Simulation summary

Ni2Al3 in P-3m1, dissolved Cu, rich limits set by the pure elements or spontaneous vacancies, ignoring other compounds / PBEsol on r²SCAN geometries (remark: the same calculation in r2SCAN missed its lab check) / equilibrium activation energy Q for diffusion via Ni vacancies in the Ni-rich limit, measured from its lowest-energy site: 5.33 eV / equilibrium activation energy Q for diffusion via Ni vacancies in the Al-rich limit, measured from its lowest-energy site: 3.22 eV